Computed values

[DFT-r2SCAN] WO₃ in P2₁/c, substitutional Sc on the W site (Sc_W) (remark: this charge state isn't settled): distance between Sc and its nearest neighbor O in the +2 charge state = 1.92 Å, off-center displacement of Sc (charge state +2) = 0.75 Å, distance between Sc and its nearest neighbor O in the +1 charge state = 1.96 Å, off-center displacement of Sc (charge state +1) = 0.55 Å, distance between Sc and its nearest neighbor O in the 0 charge state = 1.97 Å, off-center displacement of Sc (charge state 0) = 0.42 Å
[DFT-HSE06] trigonal YOF, substitutional Sc on the Y site (Sc_Y) (remark: this charge state isn't settled): distance between Sc and its nearest neighbor O in the +4 charge state = 1.97 Å, off-center displacement of Sc (charge state +4) = 0.56 Å, distance between Sc and its nearest neighbor O in the +3 charge state = 2.05 Å, off-center displacement of Sc (charge state +3) = 0.51 Å, distance between Sc and its nearest neighbor O in the +2 charge state = 2.04 Å, off-center displacement of Sc (charge state +2) = 0.40 Å
[DFT-r2SCAN] ferroelectric LiTaO3 in R3c, Sc on Li's site (remark: this charge state isn't settled): distance between Sc and its nearest neighbor O in the +1 charge state = 2.06 Å, off-center displacement of Sc (charge state +1) = 0.09 Å